Computed values

Compound & Symmetry & Case & Functional & Density of states within about 0.2 eV of the Fermi level [states/eV per atom] & Mean Fermi velocity [10⁵ m/s] \\
\hline
SnCdS₂ & R3̄m & constrained to the SnHgS₂ lattice & N12 & 0.225 & 4.430 \\
MgRh₂Si & Fm3̄m & - & AM05 & 0.346 & 4.433 \\